First-principles data

Formula & Symmetry & System & Theory & Remark & Result \\
\hline
WRu$_2$ & P$\bar{3}$m1, No. 164 & fixed WMo$_2$ cell & PBE & - & mean NN distance 2.681 Å; Ru-site bond length averaged over the 8 nearest neighbours 2.788 Å \\
Li$_2$AgCl$_3$ & Immm, No. 71 & (100) in-plane biaxial strain of +2.4%, no out-of-plane cell relaxation & PBEsol & - & effective mass of electrons 0.42 m_e \\
RuCo$_2$Ni & P4/mmm, No. 123 & - & SCAN & - & net spin moment 1.4 Bohr magnetons per atom \\
TaSiC$_2$ & P3m1, No. 156 & -0.5% (0001) biaxial strain & PBEsol & - & electronic DOS in a window of about ±0.2 eV centered on the Fermi energy 0.227 states/eV per atom; strain energy 1.004 meV atom⁻¹; average of the two in-plane principal stresses (tension taken as positive) -2.096 GPa \\
Al$_2$AsP & R3m, No. 160 & - & PET-OMAD-S (machine-learned potential) & - & B$_0$ 76 GPa \\
NiCu & Cmmm, No. 65 & pressure: 12 GPa & LDA & - & mean magnitude of the group velocity on the Fermi surface 3.466 10⁵ m/s \\
cubic perovskite CsCdF3 & Pm-3m & - & HSE06@PBE & - & calculated energy band gap 5.2 eV \\
CaBi$_2$SnO$_6$ & R$\bar{3}$, No. 148 & - & AM05 & doubtful & harmonic average of the effective mass of holes over crystal directions 4.787 m_e \\
MgNiFe₄O₈ & F4̄3m & - & PET-OMat-S (machine-learned potential) & - & mean atomic volume 10 Å3/atom \\
Y$_4$PSe$_3$ & Pm$\bar{3}$m, No. 221 & - & PET-MAD-S 1.6 (machine-learned potential) & - & ΔE$_f$ -2.0 eV atom⁻¹ \\
GaBP2 & P-3m1 & - & PET-OMat-S (machine-learned potential) & doubtful: it relaxed to a cell whose proportions differ from the given one's by over 8% & mean atomic volume 15 Å3/atom \\
TiMo3S4Se4 & Pmm2 & +2% biaxial strain in the (010) plane & LDA & - & mean atomic volume 19 Å3/atom \\